DFT results

crystal  symmetry  functional  electronic density of states near the Fermi level (within about 0.4 eV) [states/eV per atom]
AuGeSb  P213, no. 198  BEEF-vdW  0.464